Calculated properties

When an iron-for-aluminum substitution (Fe$_{Al}$) in Al$_{3}$InP$_{4}$ (P-43m, No. 215) (ordered alloy) is calculated with DD-RSH-CAM, the nearest-neighbor Fe-P distance (charge state 0) is 2.41 Å, the magnitude of the Fe displacement from its lattice site for defect charge 0 is 0.00 Å, the nearest-neighbor Fe-P distance (charge state -1) is 2.45 Å and the magnitude of the Fe displacement from its lattice site for defect charge -1 is 0.00 Å.